Within r²SCAN+rVV10, cubic strontium stannate (Pm-3m, No. 221) is found to have a D_calc of 6.35 g/cc, an energy relative to the most stable decomposition products of 37 meV/atom and a crystal binding energy relative to isolated atoms of 5.29 eV/atom. Experiment gives SrSnO3 (perovskite, Pnma) a density of 6.434 g/cm³ (from unit-cell volume).
CrCuTeO₆ (P4₂nm, No. 102) was studied in r²SCAN+U, where its D_calc equals 6.07 g/cc, its energy relative to the most stable decomposition products equals 48 meV/atom and its total DOS at the Fermi energy equals 0.22 per eV per atom.
PbCdLi₆ (R-3m, No. 166) was studied in r²SCAN+rVV10, where its D_calc equals 4.12 g/cc, its energy relative to the most stable decomposition products equals 20 meV/atom, its crystal binding energy relative to isolated atoms equals 2.04 eV/atom and its total DOS at the Fermi energy equals 0.33 per eV per atom.
Zr3NiP2 (Pnma) was studied in r2SCAN, where its D_calc equals 6.51 g/cc, its energy relative to the most stable decomposition products equals 18 meV/atom, its crystal binding energy relative to isolated atoms equals 5.99 eV/atom and its total DOS at the Fermi energy equals 0.56 per eV per atom.
Be₂HgS₃ (Fdd2, No. 43) was studied in r²SCAN+rVV10, where its D_calc equals 5.00 g/cc, its energy relative to the most stable decomposition products equals 67 meV/atom and its crystal binding energy relative to isolated atoms equals 3.79 eV/atom.
Ni₁₆FeCa₂ (R3m, No. 160) was studied in r2SCAN, where its D_calc equals 7.56 g/cc, its energy relative to the most stable decomposition products equals 21 meV/atom, its crystal binding energy relative to isolated atoms equals 4.44 eV/atom and its total DOS at the Fermi energy equals 0.91 per eV per atom.
Pd72AuSi23 (P1) was studied in r2SCAN, where its D_calc equals 10.08 g/cc, its energy relative to the most stable decomposition products equals 9 meV/atom, its crystal binding energy relative to isolated atoms equals 4.81 eV/atom and its total DOS at the Fermi energy equals 0.25 per eV per atom.
cubic barium titanate was studied in r2SCAN, where its D_calc equals 6.08 g/cc, its energy relative to the most stable decomposition products equals 9 meV/atom and its crystal binding energy relative to isolated atoms equals 6.45 eV/atom. In experiments on BaTiO3 (Pm-3m), the density is 6.02 g/cm³ (cubic).
Within r²SCAN+rVV10, ZnSbO₂Cl (P2₁/m, No. 11) is found to have a D_calc of 5.24 g/cc, an energy relative to the most stable decomposition products of 14 meV/atom and a crystal binding energy relative to isolated atoms of 3.79 eV/atom.
ZrMg₂Sc₂ (I4/mmm, No. 139) was studied in r2SCAN, where its D_calc equals 3.25 g/cc, its energy relative to the most stable decomposition products equals 2 meV/atom, its crystal binding energy relative to isolated atoms equals 3.48 eV/atom and its total DOS at the Fermi energy equals 0.77 per eV per atom.
MgBeSi2As4 (I-4) was studied in r2SCAN, where its D_calc equals 3.82 g/cc, its energy relative to the most stable decomposition products equals 46 meV/atom and its crystal binding energy relative to isolated atoms equals 3.60 eV/atom.
Pd₂S₃ (Cmcm, No. 63) was studied in r²SCAN+rVV10, where its D_calc equals 5.14 g/cc, its energy relative to the most stable decomposition products equals 74 meV/atom and its crystal binding energy relative to isolated atoms equals 3.94 eV/atom.
cadmium metavanadate (CdV₂O₆) (Pnma, No. 62) was studied in r2SCAN, where its D_calc equals 5.06 g/cc, its energy relative to the most stable decomposition products equals 49 meV/atom and its crystal binding energy relative to isolated atoms equals 5.30 eV/atom. As measured, CdV2O6 (C2/m) has a density of 4280 kg/m³.
Within r2SCAN, Hf6N5 (C2/m) is found to have a D_calc of 13.68 g/cc, an energy relative to the most stable decomposition products of 37 meV/atom, a crystal binding energy relative to isolated atoms of 7.45 eV/atom and a total DOS at the Fermi energy of 0.34 per eV per atom.
BiZn₁₆Mg₇As₁₆ (C2/m, No. 12) was studied in B3LYP, where its D_calc equals 5.28 g/cc and its energy relative to the most stable decomposition products equals 89 meV/atom.
In2AlP3 (I-4m2) was studied in r2SCAN, where its D_calc equals 4.06 g/cc, its energy relative to the most stable decomposition products equals 15 meV/atom and its crystal binding energy relative to isolated atoms equals 3.58 eV/atom.
Within r2SCAN, InGeSe₃ (P-31m, No. 162) is found to have a D_calc of 5.24 g/cc, an energy relative to the most stable decomposition products of -31 meV/atom and a crystal binding energy relative to isolated atoms of 3.29 eV/atom.
Cu₅Ge (R32, No. 155) was studied in r²SCAN+rVV10, where its D_calc equals 9.11 g/cc, its energy relative to the most stable decomposition products equals 0 meV/atom, its crystal binding energy relative to isolated atoms equals 4.12 eV/atom and its total DOS at the Fermi energy equals 0.29 per eV per atom.
SnIn₄Se₄ (Pa-3, No. 205) was studied in r2SCAN, where its D_calc equals 5.52 g/cc, its energy relative to the most stable decomposition products equals -9 meV/atom and its crystal binding energy relative to isolated atoms equals 3.17 eV/atom.
Within r2SCAN, PtY₂Ge (P2₁/m, No. 11) is found to have a D_calc of 8.09 g/cc, an energy relative to the most stable decomposition products of -13 meV/atom, a crystal binding energy relative to isolated atoms of 5.64 eV/atom and a total DOS at the Fermi energy of 0.18 per eV per atom.
Mn3Fe3Ga2 (P-4m2) was studied in r2SCAN, where its D_calc equals 7.50 g/cc, its energy relative to the most stable decomposition products equals 47 meV/atom, its crystal binding energy relative to isolated atoms equals 3.77 eV/atom and its total DOS at the Fermi energy equals 0.48 per eV per atom.
Lu2RuSn2 (C2/m) was studied in r2SCAN, where its D_calc equals 9.96 g/cc, its energy relative to the most stable decomposition products equals 50 meV/atom, its crystal binding energy relative to isolated atoms equals 4.91 eV/atom and its total DOS at the Fermi energy equals 0.41 per eV per atom.
Within HSE06, TiHf₇O₁₆ (P-1, No. 2) is found to have a D_calc of 9.48 g/cc and an energy relative to the most stable decomposition products of 20 meV/atom.
AgCuHgSiSe4 (I-4) was studied in r2SCAN, where its D_calc equals 6.17 g/cc, its energy relative to the most stable decomposition products equals 8 meV/atom and its crystal binding energy relative to isolated atoms equals 3.08 eV/atom.
Within r²SCAN+rVV10, NbNa₂I₆ (R-3, No. 148) is found to have a D_calc of 4.55 g/cc, an energy relative to the most stable decomposition products of 35 meV/atom and a crystal binding energy relative to isolated atoms of 2.91 eV/atom.
ScTa3O9 (C2/c) was studied in r²SCAN+rVV10, where its D_calc equals 5.81 g/cc, its energy relative to the most stable decomposition products equals 258 meV/atom and its crystal binding energy relative to isolated atoms equals 7.28 eV/atom.
Within r2SCAN, YGeTe₃ (P2₁/m, No. 11) is found to have a D_calc of 5.45 g/cc, an energy relative to the most stable decomposition products of 120 meV/atom, a crystal binding energy relative to isolated atoms of 3.72 eV/atom and a total DOS at the Fermi energy of 0.43 per eV per atom.
TiU₈Sb₈Te₇ (I4mm, No. 107) was studied in r²SCAN+rVV10, where its D_calc equals 9.15 g/cc, its energy relative to the most stable decomposition products equals 168 meV/atom, its crystal binding energy relative to isolated atoms equals 4.59 eV/atom and its total DOS at the Fermi energy equals 0.51 per eV per atom.
Within r2SCAN, ScAsO3 (R3m) is found to have a D_calc of 3.84 g/cc, an energy relative to the most stable decomposition products of 29 meV/atom and a crystal binding energy relative to isolated atoms of 5.62 eV/atom.
RhNb₅Ta₆ (Immm, No. 71) was studied in r2SCAN, where its D_calc equals 13.04 g/cc, its energy relative to the most stable decomposition products equals 19 meV/atom, its crystal binding energy relative to isolated atoms equals 7.19 eV/atom and its total DOS at the Fermi energy equals 0.93 per eV per atom.
Within r2SCAN, Y6MnTe2 (P-62m) is found to have a D_calc of 5.58 g/cc, an energy relative to the most stable decomposition products of 7 meV/atom, a crystal binding energy relative to isolated atoms of 4.32 eV/atom and a total DOS at the Fermi energy of 0.55 per eV per atom.
MoHfN₂ (R-3m, No. 166) was studied in HSE06, where its D_calc equals 11.68 g/cc and its energy relative to the most stable decomposition products equals 220 meV/atom.